| Formula | Space group | System | Method | Result |
|---|---|---|---|---|
| ZrNiCuAl | F-43m | +0.75% biaxial strain in the (001) plane | TPSS | density of states within about 0.2 eV of the Fermi level 0.443 states/eV per atom; mean Fermi velocity 3.694 10⁵ m/s; energy relative to the unstrained cell 0.588 meV/atom; mean in-plane stress, positive in tension 1.250 GPa |
| TaMoAs2 | Imm2 | - | r²SCAN | density of states within about 0.2 eV of the Fermi level 0.336 states/eV per atom; mean Fermi velocity 4.885 10⁵ m/s; Drude plasma energy (mean over directions) 3.662 eV; resistivity times mean free path, ρλ (mean over directions) 19.22 10⁻¹⁶ Ω m² |